Calculated properties

When TiW₆ (R3̄m, rhombohedral) is calculated with r2SCAN meta-GGA, the lattice constant a is 4.468 Å and the lattice constant c is 19.23 Å.

When the (001) elemental gallium-III surface (I4/mmm, tetragonal) (11.2 Å film) is calculated with r2SCAN meta-GGA, the mean distance to the nearest neighbour is 2.810 Å, the distance between the film's outermost nuclei is 8.607 Å and the shortest distance between two atoms is 2.810 Å.

When Rh3Cu (I4/mmm) is calculated with DFT-LDA, the density of states within about 0.4 eV of the Fermi level is 1.492 states/eV per atom.

When PtTe (R-3m) is calculated with SG4, the density of states within about 0.4 eV of the Fermi level is 0.449 states/eV per atom.